First-principles data

| Formula | Space group | System | Theory | Remark | Work function [eV] |
|---|---|---|---|---|---|
| Y4Ag2ZnAl | R-3m | (10-10)-oriented surface, slab thickness = 4.4 Å | DFT-HSE06 | - | 3.20 |
| half-Heusler MgCuSb | F-43m | (110) surface, 4.4 Å film | DFT-PBEsol | - | 3.78 |
| Ba2InTe4 | P21/m | (1 0 0)-oriented surface, slab thickness = 7.8 Å | SCAN+rVV10 | doubtful | 4.55 |
| Hf3MoRu2 | P4/mmm | (1 1 0)-oriented surface, slab thickness = 6.8 Å | r2SCAN+SOC | - | 4.46 |
| NaCa3Bi2H | Immm | (100) surface, 6.9 Å film | DFT-PBEsol | - | 3.48 |
| Ta5Mo | C2/m | (1 0 0)-oriented surface, slab thickness = 9.8 Å | MVS | - | 3.69 |
| HfZr3Nb | - | (010) slab, approximately 14 Å thick, indexed in the ordered unit cell, with Ta on the outermost Zr sites | DFT-PBEsol | - | 4.12 |
| Ti3Ru2Pt | P4/mmm | (1 1 0)-oriented surface, slab thickness = 8.8 Å | DFT-HSE06 | - | 4.49 |
| LaCuNiGe2 | I-4m2 | (1 0 0)-oriented surface, slab thickness = 4.2 Å | WC | - | 3.57 |
| Ti3Ru2Sn3 | P-62m | (10-10)-oriented surface, slab thickness = 6.3 Å | AM05 | - | 3.82 |
| SrZn2AlSi | I4mm | (1 0 0)-oriented surface, slab thickness = 4.2 Å | DFT (LDA) | - | 3.12 |
| Ta2NbWC3 | R3m | (11-20)-oriented surface, slab thickness = 6.2 Å | vdW-DF-cx | - | 3.68 |
| Ti5Ru6Al | Immm | (0 0 1)-oriented surface, slab thickness = 19.3 Å | r2SCAN+SOC | - | 4.61 |
| ScPd2In7 | I4/mmm | (100) surface, 4.5 Å film | DFT-HSE06 | - | 4.22 |
| MgSc2Au4In | - | (11-20) film, about 12 Å thick ({110} on the underlying cubic axes), with Sn for the outermost In | DFT-PBEsol | - | 4.05 |
| Ni5Ga2Si | I4/mmm | (1 0 0)-oriented surface, slab thickness = 3.6 Å | DFT-PBEsol | - | 4.69 |
| BaPdSn3 | I4mm | (1 0 0)-oriented surface, slab thickness = 4.9 Å | DFT-PBEsol | - | 3.86 |
| La4CuZn | P4/mmm | (1 1 0)-oriented surface, slab thickness = 5.2 Å | DFT-PBEsol | - | 3.02 |
| ScSi | Pnma | (001) surface, 5.3 Å film | DFT-HSE06 | - | 3.69 |
| Ni5GeAs2 | Immm | (001) surface, 5.6 Å film | r2SCAN+rVV10 | - | 5.18 |
| Zr4CSb2As | P-3m1 | (11-20)-oriented surface, slab thickness = 3.6 Å | DFT-r2SCAN | - | 4.48 |
| RuRh3 | P63/mmc | (0001)-oriented surface, slab thickness = 6.5 Å | rev-vdW-DF2 | - | 5.56 |
| Nb2CuSi2 | Immm | (010) surface, 12.9 Å film | DFT-r2SCAN | - | 4.48 |
| SrPd4Si2 | P42/mnm | (0 0 1)-oriented surface, slab thickness = 9.4 Å | r2SCAN+SOC | - | 3.67 |